LDA gives TaNb3Ni4 (I4mm) (remark: doubtful: it includes the strain energy of another functional's geometry) a mixing energy relative to TaNi and NbNi in the P4/nmm structure of 0.372 meV/atom.